Calculated properties

r2SCAN meta-GGA run on zinc-blende GaN, temperature: 300, grain: 2 finished: c-axis lattice thermal conductivity at 300 K from the Boltzmann transport equation with r2SCAN = 223.79 W/(m·K); vs expt.: GaN (wurtzite, P63mc): thermal conductivity 225 W/(m K) (along c, low defect density, natural isotopes)
r2SCAN meta-GGA run on ScHfAu4 (P4/mmm) finished: cell volume per atom = 18.3 Å³/atom
GGA-PBEsol run on Ta6Nb2O13F11 (C2/m) finished: formation enthalpy = -3.00 eV per atom
HSEsol run on SnTe3O8 (Ia-3) finished: calculated Eg^dir = 4.85 eV, mass density = 6.08 g/cc, energy above the convex hull of competing phases = -14 meV/atom; vs expt.: density 6.02 g/cm³ (cubic, calculated from lattice parameter, X-ray density)
r2SCAN meta-GGA run on HfPr3Sb5 (P63/mcm) finished: cell volume per atom = 28.1 Å³/atom
r2SCAN meta-GGA run on W2HfN4 (Pnnm), (211) facet finished: work function Φ = 4.16 eV
r2SCAN+rVV10 run on Cs2NO3Cl (Pnma) finished: mass density = 3.66 g/cc, energy above the convex hull of competing phases = 28 meV/atom, atomization energy per atom = 3.77 eV per atom
r2SCAN+rVV10 run on Ta5Se8 (P63/mmc) finished: cell volume per atom = 20.7 Å³/atom
rev-vdW-DF2 run on PbSb4Te7 (P-3m1) finished: formation enthalpy = -0.16 eV per atom
r2SCAN meta-GGA run on AlIn2AgLi2Te6 (I-42d), (106) facet finished: surface energy per unit area = 0.36 J m-2
GGA-PBEsol run on Nb4Ta6O7 (P4/mmm) finished: elastic shear modulus = 113 GPa, E-modulus = 296 GPa
DD-RSH-CAM with spin-orbit coupling run on Bi2O3 (Iba2) finished: calculated energy band gap = 3.42 eV; vs expt.: Bi2O3 (α, monoclinic, P21/c): band gap 2.85 eV
Boltzmann equation in r2SCAN run on AlHg2KTe4 (I222) finished: relative coherence contribution to the lattice thermal conductivity at 300 K (r2SCAN) = 17 %, highest-to-lowest directional ratio of lattice thermal conductivity κl at 300 K obtained by solving the BTE with r2SCAN force constants = 3.41, κ_lat along the lowest-conductivity axis (T = 300 K, BTE, r²SCAN) = 0.19 W/(m·K), mean fractional phonon linewidth ⟨Γ/ω⟩ at T = 300 K from r²SCAN = 5.9 %, average lattice thermal conductivity at 300 K from the Boltzmann transport equation with r2SCAN = 0.35 W/(m·K)
r2SCAN+rVV10 run on RuN3Cl2 (C2/m), (001) facet finished: surface energy per unit area = 0.06 J m-2
r2SCAN meta-GGA run on InBa11Sb3As6 (Iba2) finished: elastic shear modulus = 17 GPa, E-modulus = 43 GPa
r2SCAN meta-GGA run on Hg3CaBrF (P4/nmm) (remark: with spin-orbit coupling) finished: energy above the convex hull of competing phases = 47 meV/atom